{"formula": "Sn₃SiO₈", "sg": "C2/m, #12", "case": "+1% biaxial strain parallel to (001)", "xc": "r²SCAN", "cell parameter a [angstrom]": 9.209, "b [angstrom]": 6.227, "lattice parameter c [angstrom]": 4.616, "mass density [g/cm^3]": 6.427, "average nearest-neighbor distance [angstrom]": 1.904, "shortest Sn–X distance (X in the first shell) [angstrom]": 1.998}
{"formula": "Sr₂LaRuO₆", "sg": "R3̄, #148", "xc": "GGA-PBEsol", "remark": "doubtful: it includes the strain energy of another functional's geometry", "formation enthalpy [eV atom⁻¹]": -2.46}
{"formula": "Ge2Si3C3Sn2", "sg": "R3m", "case": "-2% biaxial strain in the (0001) plane", "xc": "LDA", "remark": "doubtful: the k-mesh, or the interpolation on it, may be too coarse", "DOS near E_F (about ±0.2 eV) [states/eV per atom]": 0.104}
{"formula": "Sr₂RuSnO₆", "sg": "C2/m, #12", "case": "ε_[001] = +1%, uniaxial", "xc": "GGA-PBE", "theoretical band gap [eV]": 0.00}